Computed values

According to PBEsol, the Mg2Zn2S3Se (11-20) surface in No. 156 (film 5.9 angstroms in thickness) has an electron affinity of 3.3 eV.
At the PET-MAD-S 1.6 (machine-learned potential) level, the silicon carbide (010) surface in No. 8 (film 8.4 angstroms in thickness) shows a surface energy of 1.2 J/m2. In experiments on SiC (phase not stated), the mean surface energy is 2.8 J/m² (ceramic).